- MgCd4Te5 (No. 119), -1% (001) biaxial strain: AM05 E_strain 0.862 meV atom⁻¹, avg. in-plane stress (+ = tension) -0.405 GPa